Simulation summary

MnFe5 in P6/mmm
functional: RPA@PBEsol
remark: doubtful: it includes the strain energy of another functional's geometry
ΔH_f: 0.3 eV/atom

Zr-Mo-Rh compound Zr6MoRh in I4/mmm, tetragonal, (100) facet, 7.0 Å thick film
functional: PBEsol
workfunction: 4.0 eV

V-Cr-Ni compound V5Cr4Ni in P4/mmm, tetragonal, (110) facet, 6.1 Å thick film
functional: HSE06
workfunction: 4.9 eV

ZrNbNO3 in P21
functional: MACE-MPA-0 (machine-learned potential)
bulk modulus: 176 GPa

PbSnSSe in Pm, monoclinic, V_S^× (next to 1 Pb and 2 Sn), 32 atoms per supercell, pure elements as reference
functional: PET-OMat-S (machine-learned potential)
remark: doubtful: it includes the strain energy of another functional's geometry
E_f: 1.9 eV

Ir-Cu-In compound IrCuIn4 in P4/mmm, tetragonal, V_Ir^×, 24-atom supercell
functional: SOGGA
density of states N(E) averaged over approximately E_F ± 0.4 eV: 0.447 states/eV per atom

KRbU2O6 in Fm-3m, neutral Rb vacancy, 40-atom cell
functional: PBEsol
net spin magnetisation per cell: 7 μB
maximum site-projected spin moment: 0.742 μB

ordered CoGa0.5Al0.5, (110)-cut slab, thickness ~8 Å, Hf replacing the outermost Al atoms
functional: HSE06
calculated bandgap energy: 0.0 eV

V-Ni-Ga compound VNiGa in P-6m2, hexagonal, (11-20) facet, 10.1 Å thick film
functional: r²SCAN
mean NN distance: 2.433 Å
z_max − z_min of the slab's atomic positions: 8.579 Å
shortest interatomic distance: 2.283 Å

Ca-Rh-Sn compound CaRh3Sn2 in P6mm, hexagonal, Sn_Rh^×, 36-atom supercell
functional: r²SCAN
average nearest-neighbor outward relaxation at the defect site: 0.078 Å
maximum host-atom displacement: 0.464 Å

lanthanum chromium oxide La2CrO6 in C2/c, monoclinic, F_O (site 3 of 3), substituted fraction x = 1/24
functional: r2SCAN+rVV10
net spin magnetisation per cell: 1 μB
maximum site-projected spin moment: 0.776 μB

PbSn2S2Se in Cmc21, (110) surface, 5.7 Å film
functional: HISS
calculated bandgap energy: 2.5 eV